DFT results

crystal; symmetry; system; functional; formation energy [eV/atom]
Hf₃O₁₃Ta₂Zn₂; P1, no. 1; -; HSE06; -2.9
BCs₃O₃; Cc, no. 9; non-spin-polarized; PBE; -1.8
CoMn₂Pt₄; P2/m, no. 10; -; r2SCAN; -0.5
Br₃Cu₄I; P4̄3m, no. 215; -; r²SCAN+rVV10; -0.3